First-principles data

When the ZnSe(110) (F-43m)/CdZnTe2(100) (P-4m2) [zincblende (110)] heterojunction is calculated with r2SCAN+rVV10 with HSE06 band edges, the valence offset (film less substrate) is -0.864 eV and the conduction offset (film less substrate) is -0.0518 eV.